Calculated properties

amorphous phase of In-Ga-Zn-O with 1:3:6 cation stoichiometry, Ga atom (with a share of the trapped electrons; neighbours O at 1.83, 1.83 and 1.93 Å; nearest metal Zn at 2.64 Å; 1.58 Å from the defect) at an O vacancy (charge 0; the missing O was bonded to 1 Ga and 3 Zn; nearest metals Ga at 1.6 Å, Zn at 1.6 Å, Zn at 1.9 Å, Zn at 2.5 Å and Zn at 3.3 Å) by LAK on r2SCAN geometries (remark: such values missed their lab check; a learned potential made the glass) -> ⁷¹Ga C_Q 17.2 MHz, η (EFG) 0.58
amorphous In-Ga-Zn oxide (In:Ga:Zn = 2:1:2), Ga atom (bonded to 5 O at 1.82 to 2.25 Å), defect-free, quenched sample 2 by r2SCAN with semicore states (remark: such values missed their lab check; a learned potential made the glass) -> ⁷¹Ga C_Q -17.7 MHz
underdense amorphous InGaZnO4 of density 4.75 g/cm³, Ga atom (bonded to 4 O at 1.82 to 1.89 Å), sample 7, generated by quenching, no defect introduced by LAK on r2SCAN geometries (remark: such values missed their lab check; a learned potential made the glass; the sign means little, as η is near 1) -> ⁷¹Ga C_Q 12.9 MHz
amorphous oxide of In and Ga in the atomic ratio 1:5, Ga atom (bonded to 4 O; 3.66 Å from the defect) at an O vacancy holding one H (charge -1; as H on metal; the missing O was bonded to 3 Ga; nearest metals Ga at 1.8 Å, Ga at 1.9 Å, Ga at 2.2 Å, Ga at 3.3 Å and Ga at 3.9 Å) by LAK on r2SCAN geometries (remark: such values missed their lab check; a learned potential made the glass; metals trap two of the electrons, and in HSE06 such forms are almost never as stable as charge +1; the sign means little, as η is near 1) -> ⁷¹Ga C_Q 14.0 MHz
amorphous Ga2O3 (a-Ga2O3), Ga atom (bonded to 5 O at 1.87 to 1.96 Å) (the higher in coupling of 2 such), sample 3, generated by quenching, no defect introduced by r²SCAN (remark: such values missed their lab check; a learned potential made the glass) -> ⁷¹Ga C_Q 14.9 MHz, η (EFG) 0.24
amorphous phase of In-Ga-Zn-O with 4:2:3 cation stoichiometry, Ga atom (bonded to 4 O; 2.51 Å from the defect) at interstitial H (charge -1; as a hydroxyl; nearest metals Zn at 2.3 Å, Ga at 2.5 Å, Zn at 2.6 Å, In at 2.8 Å and Zn at 2.9 Å) by LAK on r2SCAN geometries (remark: such values missed their lab check; a learned potential made the glass; it may ionize in a larger cell; metals trap two of the electrons, and in HSE06 such forms are almost never as stable as charge +1; includes a lasting rearrangement of the glass) -> ⁷¹Ga C_Q 18.0 MHz
amorphous phase of In-Ga-Zn-O with 1:2:1 cation stoichiometry, Ga atom (bonded to 4 O at 1.82 to 1.91 Å) (the higher in coupling of 2 such), sample 1, generated by quenching, no defect introduced by r²SCAN (remark: such values missed their lab check; a learned potential made the glass) -> ⁷¹Ga C_Q 21.4 MHz, η (EFG) 0.65
amorphous phase of In-Ga-Zn-O with 2:2:1 cation stoichiometry, Ga atom (bonded to 5 O; 3.21 Å from the defect) at interstitial H (charge +1; as a hydroxyl; nearest metals Ga at 2.5 Å, In at 2.7 Å, Ga at 2.8 Å, Zn at 2.8 Å and In at 2.9 Å) by r²SCAN (remark: such values missed their lab check; a learned potential made the glass; the sign means little, as η is near 1) -> ⁷¹Ga C_Q 7.9 MHz, η (EFG) 0.92
amorphous phase of In-Ga-Zn-O with 1:1:4 cation stoichiometry, Ga atom (bonded to 4 O; 3.73 Å from the defect) at an O vacancy holding one H (charge -1; as H on metal; the missing O was bonded to 1 In and 2 Zn; nearest metals Zn at 1.9 Å, Zn at 1.9 Å, In at 2.5 Å, Zn at 3.0 Å and Ga at 3.1 Å) by LAK on r2SCAN geometries (remark: such values missed their lab check; a learned potential made the glass; metals trap two of the electrons, and in HSE06 such forms are almost never as stable as charge +1; includes a lasting rearrangement of the glass) -> ⁷¹Ga C_Q -13.6 MHz
amorphous Ga-Zn oxide (Ga:Zn = 2:1), Ga atom (bonded to 4 O at 1.80 to 1.90 Å), defect-free, quenched sample 1 by r²SCAN (remark: such values missed their lab check; a learned potential made the glass) -> ⁷¹Ga C_Q -23.0 MHz, η (EFG) 0.34
amorphous oxide of In and Ga in the atomic ratio 1:1, Ga atom (bonded to 5 O; 2.42 Å from the defect) at interstitial H (charge +1; as a hydroxyl; nearest metals Ga at 2.4 Å, In at 2.6 Å, In at 2.6 Å, In at 2.9 Å and In at 3.2 Å) by LAK on r2SCAN geometries (remark: such values missed their lab check; a learned potential made the glass) -> ⁷¹Ga C_Q -26.5 MHz
amorphous oxide of Ga and Zn in the atomic ratio 1:1, Ga atom (bonded to 4 O; 2.36 Å from the defect) at an O vacancy (charge +2; the missing O was bonded to 2 Ga and 2 Zn; nearest metals Ga at 1.8 Å, Ga at 2.4 Å, Zn at 2.5 Å, Zn at 2.8 Å and Zn at 2.8 Å) by HSE06 on r2SCAN geometries (remark: such values missed their lab check; a learned potential made the glass; includes a lasting rearrangement of the glass) -> ⁷¹Ga C_Q -14.6 MHz
amorphous phase of In-Ga-Zn-O with 1:3:2 cation stoichiometry, Ga atom (bonded to 5 O; 3.12 Å from the defect) at interstitial H (charge +1; as a hydroxyl; nearest metals Zn at 2.4 Å, In at 2.5 Å, In at 2.8 Å, Ga at 2.9 Å and Zn at 2.9 Å) by LAK on r2SCAN geometries (remark: such values missed their lab check; a learned potential made the glass; the sign means little, as η is near 1) -> ⁷¹Ga C_Q 12.2 MHz
amorphous oxide of Ga and Zn in the atomic ratio 1:2, Ga atom (bonded to 4 O at 1.84 to 1.89 Å), sample 1, generated by quenching, no defect introduced by HSE06 on r2SCAN geometries (remark: such values missed their lab check; a learned potential made the glass) -> ⁷¹Ga C_Q -22.9 MHz
amorphous phase of In-Ga-Zn-O with 2:3:1 cation stoichiometry, Ga atom (with a share of the trapped electrons; neighbours O at 1.88, 1.98 and 2.01 Å; nearest metal In at 2.75 Å; 2.5 Å from the defect) at interstitial H (charge -1; as a hydroxyl; nearest metals Ga at 2.5 Å, Ga at 2.7 Å, In at 2.8 Å, In at 3.0 Å and Ga at 3.2 Å) by r²SCAN (remark: such values missed their lab check; a learned potential made the glass; it may ionize in a larger cell; metals trap two of the electrons, and in HSE06 such forms are almost never as stable as charge +1) -> ⁷¹Ga C_Q 17.3 MHz, η (EFG) 0.68
amorphous phase of In-Ga-Zn-O with 1:1:2 cation stoichiometry, Ga atom (bonded to 4 O; 2.59 Å from the defect) at an O vacancy (charge 0; the missing O was bonded to 2 In and 1 Ga; nearest metals In at 2.0 Å, In at 2.4 Å, Ga at 2.6 Å, Zn at 3.1 Å and In at 3.8 Å) by LAK on r2SCAN geometries (remark: such values missed their lab check; a learned potential made the glass) -> ⁷¹Ga C_Q 27.9 MHz
amorphous In-Ga oxide (In:Ga = 1:2), Ga atom (bonded to 5 O; 3.24 Å from the defect) at an O vacancy holding two H (charge 0; as two H on metals; the missing O was bonded to 1 In and 2 Ga; nearest metals Ga at 1.9 Å, In at 2.4 Å, In at 3.1 Å, Ga at 3.3 Å and Ga at 3.4 Å) by HSE06 on r2SCAN geometries (remark: such values missed their lab check; a learned potential made the glass; includes a lasting rearrangement of the glass) -> ⁷¹Ga C_Q -10.4 MHz
amorphous phase of In-Ga-Zn-O with 2:1:1 cation stoichiometry, Ga atom (bonded to 4 O; 3.81 Å from the defect) at interstitial H (charge -1; as a hydroxyl; nearest metals Ga at 2.4 Å, In at 2.7 Å, In at 2.7 Å, In at 2.8 Å and In at 2.8 Å) by HSE06 on r2SCAN geometries (remark: such values missed their lab check; a learned potential made the glass; metals trap two of the electrons, and in HSE06 such forms are almost never as stable as charge +1) -> ⁷¹Ga C_Q -21.7 MHz
amorphous oxide of Ga and Zn in the atomic ratio 1:5, Ga atom (bonded to 4 O; 3.74 Å from the defect) at an O vacancy (charge +2; the missing O was bonded to 1 Ga and 3 Zn; nearest metals Zn at 2.1 Å, Zn at 2.2 Å, Zn at 2.3 Å, Ga at 2.4 Å and Zn at 3.5 Å) by HSE06 on r2SCAN geometries (remark: such values missed their lab check; a learned potential made the glass; includes a lasting rearrangement of the glass) -> ⁷¹Ga C_Q 21.0 MHz
amorphous In-Ga-Zn oxide (In:Ga:Zn = 3:1:1), Ga atom (with a share of the trapped electrons; neighbours O at 1.85, 1.86 and 1.90 Å; nearest metal Ga at 2.34 Å; 5.69 Å from the defect) at interstitial H (charge -1; as a hydroxyl; nearest metals Ga at 2.5 Å, In at 2.7 Å, In at 3.0 Å, In at 3.0 Å and In at 3.3 Å) by LAK on r2SCAN geometries (remark: such values missed their lab check; a learned potential made the glass; it may ionize in a larger cell; metals trap two of the electrons, and in HSE06 such forms are almost never as stable as charge +1; includes a lasting rearrangement of the glass; the sign means little, as η is near 1) -> ⁷¹Ga C_Q -11.0 MHz, η (EFG) 0.94
amorphous phase of In-Ga-Zn-O with 3:1:2 cation stoichiometry, Ga atom (bonded to 5 O at 1.90 to 2.14 Å), sample 5, generated by quenching, no defect introduced by LAK on r2SCAN geometries (remark: such values missed their lab check; a learned potential made the glass) -> ⁷¹Ga C_Q 32.9 MHz
amorphous phase of In-Ga-Zn-O with 3:2:1 cation stoichiometry, Ga atom (bonded to 5 O; to 6 O without the defect; 2.37 Å from the defect) at an O vacancy holding one H (charge +1; as H on metal; the missing O was bonded to 2 In and 2 Ga; nearest metals In at 2.0 Å, Ga at 2.3 Å, In at 2.3 Å, Ga at 2.4 Å and In at 2.9 Å) by HSE06 on r2SCAN geometries (remark: such values missed their lab check; a learned potential made the glass) -> ⁷¹Ga C_Q -9.6 MHz
amorphous phase of In-Ga-Zn-O with 1:4:1 cation stoichiometry, Ga atom (bonded to 4 O; to 5 O without the defect; 3.82 Å from the defect) at an O vacancy (charge +2; the missing O was bonded to 3 Ga; nearest metals Ga at 1.8 Å, Ga at 2.1 Å, Ga at 2.3 Å, In at 2.8 Å and Ga at 3.3 Å) by HSE06 on r2SCAN geometries (remark: such values missed their lab check; a learned potential made the glass; includes a lasting rearrangement of the glass) -> ⁷¹Ga C_Q -14.6 MHz